r2SCAN shifted to the HSE06 gap run on LaEuGe2O7 (C2) finished: refractive index n for 589 nm light polarised at 11° to the c axis = 1.73, n_b(589 nm) = 1.78, n(589 nm) at 23° from the a axis = 1.78